First-principles data

| Crystal | Symmetry | System | Method | Remark | Result |
|---|---|---|---|---|---|
| H4CuO2Cl2 | C2/m, No. 12 | - | rSCAN | not the ground state | net magnetic moment μ 0.1 μB/atom |
| Ge3As4 | P-43m, No. 215 | - | PBEsol | doubtful: the gap is so narrow that the bands may be crossed or inverted | calculated lowest direct bandgap 0.252 eV |
| Ta2NbCo9 | P-3m1 | - | PBE | - | average DOS within approximately ±0.4 eV of the Fermi level 1.093 states/eV per atom |
| Cs2LiSbBr6 | P4/mmm, No. 123 | - | revPBE+D3(BJ) | - | volume 35 Å³/atom |
| ordered Cd0.5Zn0.5O | Pmc2_1, No. 26 | - | PET-OMat-S (machine-learned potential) | - | volume 15 Å³/atom |
| In2PAs | P-4m2 | - | PBE0@PBE | - | calculated lowest direct bandgap 1.410 eV |
| Ru3Ir | Pmm2, No. 25 | -0.75% (010) biaxial strain | r²SCAN | - | lattice constant a 2.695 Å; b-axis lattice constant 4.310 Å; lattice parameter c 4.674 Å; crystal density 15.16 g/cm^3; mean NN distance 2.656 Å; minimum first-shell distance around Ir 2.661 Å |
| Mn3CuAs2 | P4mm, No. 99 | under uniaxial strain of +2.4% in the [110] direction | PBEsol | - | net magnetic moment μ 1.1 μB/atom |